1. underdense amorphous InGaZnO4 of density 5.53 g/cm³, O atom (bonded to 1 In, 1 Ga and 1 Zn; 3.50 Å from the defect) at an O vacancy holding two H (charge 0; as two H on metals; the missing O was bonded to 1 Ga and 2 Zn; nearest metals Zn at 1.7 Å, Ga at 2.2 Å, Zn at 2.6 Å, Zn at 3.3 Å and Ga at 3.7 Å): HSE06 on r2SCAN geometries (remark: such values missed their lab check; a learned potential made the glass; includes a lasting rearrangement of the glass) C_Q(¹⁷O) 5.17 MHz
2. Σ73 (11 -3 4)[11-2] symmetric tilt grain boundary in bcc W: r2SCAN + Landauer transport (remark: this method missed its lab check; may not be converged) resistance–area product (RA) 1.56 fΩ m², mean probability of electron backscattering at the interface 57.3 %, ballistic Landauer conductance per unit area 0.3676 ×10¹⁵ S/m²
3. InCl3 on the (111) face of fluorinated bixbyite In2O3 with 10.1 F/nm², molecular adsorption, coverage 0.56 nm⁻²: rev-vdW-DF2//r2SCAN+rVV10 (remark: not checked against measurements; one of several forms of this termination; counts from the monomer, though the vapour can be largely dimers; a bond of the surface opens) adsorbate binding energy E_b (more negative = stronger binding) -1.88 eV
4. monoclinic HfO2 [P21/c], Si on Hf's site next to interstitial Li, charge -1, C1 symmetry, local vibrational mode: the only one, mainly a stretch of O-Si: r²SCAN (remark: its lab check passed, but had no case like this; may lie within the host's longitudinal optical band) ²⁸Si→³⁰Si isotope shift of the harmonic frequency for the defect's Si atom -4.2 cm⁻¹
5. 3C-SiC (F-43m) with Sn on 3.7% of the Si sites (1.8×10²¹ cm⁻³), periodic array of neutral dopants, at the undoped r2SCAN lattice, no spin-orbit coupling: TASK on r2SCAN geometries (remark: not checked against measurements) doped-to-undoped conduction band velocity ratio at the filling level for one electron per dopant, corrected for supercell band folding 0.99, spectral weight of the unfolded conduction band at the level corresponding to one electron per dopant 98 %, projection of the conduction band onto Sn atoms at the Fermi energy for one electron per dopant atom 4.2 %, CB weight on replaced host atom (undoped, at E_F for n = N_dopant) 2.6 %
6. Al-doped Si3Ge (P-4m2, 2.08% of Ge sites substituted, 2.5×10²⁰ cm⁻³), ordered alloy phase, periodic dopants in the neutral charge state, undoped r2SCAN lattice vectors, spin-orbit effects omitted: r²SCAN (remark: the same calculation in HSE06 missed its lab check) rigid-band optical mass of the undoped host at the same hole density 0.317 mₑ, unscreened plasma frequency ħω_p (rigid-band model of the undoped host, same hole density) 1.05 eV
7. Rh(CH3C(O)CHC(CH2)O)(C2H4)2(ads) → Rh(C2H4)2(ads) + CH3C(O)CHC(CH2)O(ads) on Rh(211): rev-vdW-DF2 (remark: this method missed its lab check) E_TS − E_IS, with the adsorbed reactant as initial state 0.85 eV
8. a-SiCN:H with 21 at.% H (modeled as Si46N32C26H28), one CO molecule, energetically preferred site in one glass model, centered 2.16 Å from the nearest atom of the unperturbed network, closest approach O–H at 2.48 Å: r2SCAN on r2SCAN+rVV10 geometries (remark: not checked against measurements; the glass is a bond-switching model; bonds of the glass change; for the intact gas, which may also react with the glass; counted from a lower form of the glass) gas insertion energy E_ins (w.r.t. the free gas, negative for binding) -0.10 eV